Crystal	System	Method	Remark	Result
a-SiO2 surface, OH coverage 4.1 nm⁻²	etch step (*O)SiF3 + HF(g) → *OH + SiF4(g) (HF breaking the last Si-O back bond; once the site has reacted with 2 HF), at a site where one Si atom starts bonded to F at 1.56, F at 1.57, F at 1.57, O at 1.60 Å, 1.45 nm² cell	transition-state theory on ωB97M-V//r2SCAN+rVV10 with a CCSD(T) cluster correction	r2SCAN+rVV10 missed its lab check on barriers; a lower path may exist; one patch of a glass that a learned potential made; one site of one small amorphous model; the surface is metastable, as it has a lower form	log10 of the rate of crossing the barrier in s⁻¹ (from the gas at 1 Torr, per free site, 25 °C) -13.5; log10 of the rate of crossing the barrier in s⁻¹ (from the gas at 1 Torr, per free site, 250 °C) -6.7; log10 of the rate of crossing the barrier in s⁻¹ (from the gas at 1 Torr, per free site, 600 °C) -3.1; log10 of the rate constant of crossing the barrier in s⁻¹ (from the adsorbed state, 25 °C) -10.0; log10 of the rate constant of crossing the barrier in s⁻¹ (from the adsorbed state, 250 °C) -0.4; log10 of the rate constant of crossing the barrier in s⁻¹ (from the adsorbed state, 600 °C) 4.7
Si(111) with one H on each top Si atom	etch step (*Si)GeI3 + HCl(g) → *SiH + GeI3Cl(g) (HCl breaking the last Ge-Si back bond), 1.15 nm² cell	transition-state theory on HSE06-D3(BJ)//r2SCAN+rVV10 with a ωB97M-V cluster correction	r2SCAN+rVV10 missed its lab check on barriers; a lower path may exist	log10 of the rate of crossing the barrier in s⁻¹ (from the gas at 1 Torr, per free site, 25 °C) -40.2; log10 of the rate of crossing the barrier in s⁻¹ (from the gas at 1 Torr, per free site, 250 °C) -21.6; log10 of the rate of crossing the barrier in s⁻¹ (from the gas at 1 Torr, per free site, 600 °C) -11.6; log10 of the rate constant of crossing the barrier in s⁻¹ (from the adsorbed state, 25 °C) -34.7; log10 of the rate constant of crossing the barrier in s⁻¹ (from the adsorbed state, 250 °C) -14.7